Simulation summary

CrPd14Te in P4/mmm, neutral Pd vacancy (site 3 of 5), 32-atom cell; OFR2 (remark: doubtful); total spin moment per cell: 2.037 μ_B
cesium manganese iodide (Cs3MnI5) in I4/mcm, tetragonal, neutral Cs_{i}, 36 atoms/cell; r2SCAN+rVV10; total spin moment per cell: 19 μ_B; largest single-site spin moment (m_max): 4.435 μ_B
ZrVPt6 in P4/mmm, neutral Zr vacancy, 32-atom cell; r2SCAN+D3(BJ) (remark: doubtful); total spin moment per cell: 4.579 μ_B
Sr2InSbO6 in C2/m, monoclinic, neutral Vac_{Sr}, 30 atoms/cell; optPBE-vdW; total spin moment per cell: 1.991 μ_B; largest single-site spin moment (m_max): 0.248 μ_B
B-Nb2O5 in C2/c, Ge substituting for Nb, 1 in 8; mBEEF; total spin moment per cell: 1 μ_B; largest single-site spin moment (m_max): 0.715 μ_B
magnesium acetylide in P42/mnm, tetragonal, Co_{Mg}, 1 out of 16; r2SCAN+rVV10; total spin moment per cell: 1 μ_B; largest single-site spin moment (m_max): 1.034 μ_B
CaV2O5 in Pmmn, Mn substituting for V, 1 in 8; r2SCAN meta-GGA; total spin moment per cell: 2 μ_B; largest single-site spin moment (m_max): 2.417 μ_B
rubidium gold oxide (Rb4Au2O) in C2/m, monoclinic, neutral Vac_{Rb} (16-fold site), 35 atoms/cell; optB88-vdW; total spin moment per cell: 0.981 μ_B; largest single-site spin moment (m_max): 0.174 μ_B